Computed values

When Nb2VHfN4 in P2/m (ε_biax = +1.6% in the (100) plane) is calculated with LDA, the density of states within about 0.2 eV of the Fermi level is 0.557 states/eV per atom, the energy relative to the unstrained cell is 7.140 meV/atom and the mean in-plane stress, positive in tension is 7.303 GPa.